Computed values

r2SCAN meta-GGA predicts that orthorhombic Fe3NiB2 [Fmm2] has a net magnetic moment μ of 1.23 μ_B/atom.